{"compound": "AuCuIn2Pb4", "space_group": "P3m1", "system": "on the lattice of AuCuIn2Sn4", "method": "DFT (r2SCAN)", "remark": "doubtful", "density of states N(E) averaged over approximately E_F ± 0.2 eV [states/eV per atom]": 0.350}
{"compound": "Au2CoSn", "space_group": "Fm-3m", "method": "DFT (r2SCAN)", "remark": "not the ground state", "density of states N(E) averaged over approximately E_F ± 0.2 eV [states/eV per atom]": 0.498, "Fermi-surface average of v_F [10⁵ m/s]": 5.378, "spin polarisation in the vicinity of the Fermi level [%]": -49.54, "largest local magnetic moment (spin contribution) [Bohr magnetons]": 2.080}